Calculated properties

| Formula | Symmetry | Method | Remark | Result |
|---|---|---|---|---|
| ZrAl31Bi16Sb16 | C2 | r2SCAN+rVV10 | the magnetic order is undecided | magnetic moment per atom 0.0 μB/atom |
| ZnHfO₃ | No. 161 | r2SCAN | - | density 8.40 g/cm^3; cohesive energy 6.14 eV/atom |
| Ag₈Cd₄SnSi₃S₁₆ | No. 119 | r2SCANh | - | cell volume per atom 23 A^3/atom |
| Cu₁₆Zn₈Ge₇SiS₃₂ (212) surface | No. 111 | r2SCAN | may be polar | γ_surf 0.6 J/m2 |